DFT (r2SCAN) predicts that La6Ir4Ag in Cmcm has an ωp of 2.47 eV, a root mean square (RMS) electron velocity on the Fermi surface of 3.53 ×10⁵ m/s, a ρλ of 30.8 ×10⁻¹⁶ Ω m², an ωp,min of 2.04 eV, a largest principal value of ωp of 3.01 eV and a ρ0λ along the best axis of 20.7 ×10⁻¹⁶ Ω m².
DFT (r2SCAN) gives tetragonal InCu5Ba in I-4m2 an ωp of 4.32 eV, a root mean square (RMS) electron velocity on the Fermi surface of 6.30 ×10⁵ m/s, a ρλ of 17.8 ×10⁻¹⁶ Ω m², an ωp,min of 4.21 eV, a largest principal value of ωp of 4.37 eV and a ρ0λ along the best axis of 17.4 ×10⁻¹⁶ Ω m².
DFT (r2SCAN) predicts that cubic Ni2Ta4C in Fd-3m has an ωp of 1.72 eV, a root mean square (RMS) electron velocity on the Fermi surface of 1.34 ×10⁵ m/s and a ρλ of 26.0 ×10⁻¹⁶ Ω m².
DFT (r2SCAN) predicts that TaPt9In2 in P4/mmm has an ωp of 2.78 eV, a root mean square (RMS) electron velocity on the Fermi surface of 3.53 ×10⁵ m/s, a ρλ of 24.8 ×10⁻¹⁶ Ω m², an ωp,min of 2.74 eV, a largest principal value of ωp of 2.81 eV and a ρ0λ along the best axis of 24.2 ×10⁻¹⁶ Ω m².